Calculated properties

Ge2SbTe2 [I4/mmm, no. 139] by r2SCAN → density 6.36 g/cm³, energy above competing phases 119 meV/atom, cohesive energy 2.93 eV/atom, states at Fermi level 0.08 per eV per atom